Within HSEsol, AgGdSi (space group P-62m) is found to have a density of states within about 0.2 eV of the Fermi energy of 0.109 states/eV per atom, a near-EF spin polarization of 7.15 % and a max. atomic spin moment ms of 7.082 Bohr magnetons.
a Nb2TaO6(101) slab (space group P42/mnm) (film thickness 8.6 Å) was studied in PBEsol+DMFT, where its largest long-lived d-shell local moment in the paramagnetic state equals 0.241 Bohr magnetons and its maximum short-time (τ = 0) d-shell moment equals 1.452 Bohr magnetons.
Within HSE12s, Rh4NiFe15Ta4 (space group R3m) is found to have a density of states within about 0.4 eV of the Fermi energy of 0.439 states/eV per atom, a near-EF spin polarization of -49.14 % and a max. atomic spin moment ms of 3.243 Bohr magnetons.
Within r2SCAN, PdPbBa2O4 (space group I4/mmm) is found to have a reflectance at 589 nm of 37.79 %, a n(589 nm) of 3.618, a k (589 nm) of 1.391, a n(193 nm) of 1.774 and a k (193 nm) of 0.907.
Within PBEsol, Ti substituting for Sc in ScCuZnAl (space group F-43m) (1 in 8) is found to have a density of states within about 0.4 eV of the Fermi energy of 0.324 states/eV per atom.
a W2Ti(100) slab (space group I4/mmm) (film thickness 11.0 Å) was studied in PBEsol, where its surface energy equals 3.43 J/m2.
a BiKTe2(11-20) slab (space group R-3m) (film thickness 6.8 Å) was studied in HSE06, where its mean NN distance equals 3.187 angstrom, its extent of the slab's atomic coordinates along the surface normal equals 5.268 angstrom and its minimum nearest-neighbour distance equals 2.993 angstrom.
Within r2SCAN, an AgKF3(001) slab (space group Pnma) (film thickness 12.0 Å) (remark: doubtful: the cells may differ in a second way, such as a distortion that only some of them made, so their differences needn't come from the stated change) is found to have a surface energy of 0.30 J/m2.